Formula & Symmetry & Case & Method & Remark & Result \\
\hline
the reaction Si2H6* → 2 SiH3* on Ni-terminated δ-Ni2Si(100) (axes b < a < c) precovered with 13.4 Si per nm² & - & 1.05 nm² cell & RPBE//rev-vdW-DF2 & the reactant is unbound in this method, so this means little & activation energy from the adsorbed reactant 1.19 eV \\
monoclinic zirconium dioxide & P2₁/c & Ge-Ge pair (GeZr–GeZr), charge -1, spin 1/2, about C1 symmetry, nucleus: Ge with 5 O at 1.85 to 1.97 Å, part of the defect, 4.15 Å from the atom with the most spin & PBEsol on HSE06 geometries & this charge is never the stable one; the isotropic part lacks core polarization & a_iso(⁷³Ge) -4.44 MHz; anisotropic ⁷³Ge hyperfine coupling constant b (A∥ = a + 2b) -0.06 MHz \\
beta-Ga2O3 & C2/m & Mg on Ga's site next to Zn on Ga's site, in its lowest form at each charge & DFT-HSE06 & the supercell may bias an open shell's anisotropy; not checked against measurements & linear strain dependence of the formation energy under in-plane biaxial tension on (001), defect charge -1, Fermi level pinned at the valence band edge -139 meV/%; strain sensitivity of the charged-state formation energy at the VBM, q = -1, uniaxial tensile stress along [100], signed per unit tensile strain -51 meV/% \\
silicon-rich hydrogenated amorphous silicon nitride (SiN:H) with 13% H (modelled as Si52N56H16) & - & reaction Si-Si + H2 → Si-H + H-Si of one molecule with one Si-Si bond, lowest found in a search over such bonds & r2SCAN+rVV10 & barely checked against measurements; the glass is a bond-switching model; probably about 0.2 eV too low, to judge by coupled cluster on molecules & E(TS) − E(free molecule) − E(empty glass) 1.35 eV \\
cubic silicon carbide (SiC) & F4̄3m & V_C at the Si core of the 30° Shockley partial dislocation, Burgers vector 1/6⟨112⟩, line along ⟨110⟩, glide plane (111), core structure: glide set, with its core atoms paired along the line, one defect per 12.3 Å of line & DFT-r2SCAN & not checked against measurements & (+2/+1) transition level above the bulk valence band maximum for the defect at the dislocation core 0.62 eV; (+1/0) transition level above the bulk valence band maximum for the defect at the dislocation core 0.88 eV; Fermi level above the bulk VBM at which the defect in the bulk changes between charge states +2 and +1 1.31 eV; Fermi level above the bulk VBM at which the defect in the bulk changes between charge states +1 and 0 1.53 eV \\
α-cristobalite SiO2(101) with 4.9 single silanols per nm² & - & reaction Ge-O-H* + InMe3 → Ge-O-InMe2* + CH4 (next cycle's ligand exchange; following O-H* + GeCl4 → O-GeCl3* + HCl and then O-GeCl3* + H2O → O-GeCl2(OH)* + HCl and then O-GeCl2(OH)* + H2O → O-GeCl(OH)2* + HCl and then O-GeCl(OH)2* + H2O → O-Ge(OH)3* + HCl; the grafted Ge is bonded to one O of the surface), 1.63 nm² cell & HSE06-D3(BJ)//r2SCAN+rVV10 & not checked against measurements & ΔE_ads of the pre-reaction complex (negative when bound) -0.90 eV; ΔE_rxn (separated reactants → separated products) -1.58 eV; overall reaction energy at the most favourable site found (isolated reactants → isolated products) -1.76 eV; ΔE (separated reactants → adsorbed products, before desorption) -1.71 eV; desorption energy of the gas-phase product 0.13 eV \\
the gas-phase protolysis SiHI(CH3)2 + HI → SiHI2CH3 + CH4 & - & - & transition-state theory with Eckart tunneling on ωB97M-V//ωB97X-D3(BJ) & this method missed its lab check on rates & common logarithm of the high-pressure limiting rate coefficient in cm³ molecule⁻¹ s⁻¹ at 100 °C -35.9; common logarithm of the high-pressure limiting rate coefficient in cm³ molecule⁻¹ s⁻¹ at 200 °C -31.1; common logarithm of the high-pressure limiting rate coefficient in cm³ molecule⁻¹ s⁻¹ at 300 °C -28.0; common logarithm of the high-pressure limiting rate coefficient in cm³ molecule⁻¹ s⁻¹ at 400 °C -25.8 \\
amorphous In-Ga-Zn-O (In:Ga:Zn = 1:4:1) & - & Zn atom (bonded to 4 O; 2.87 Å from the defect) at interstitial H (charge +1; as a hydroxyl; nearest metals Ga at 2.4 Å, Ga at 2.4 Å, Ga at 2.8 Å, Zn at 2.9 Å and Ga at 3.0 Å) & DFT-r2SCAN & such values missed their lab check; a learned potential made the glass & ⁶⁷Zn quadrupolar coupling constant C_Q 25.3 MHz; EFG asymmetry parameter η 0.87 \\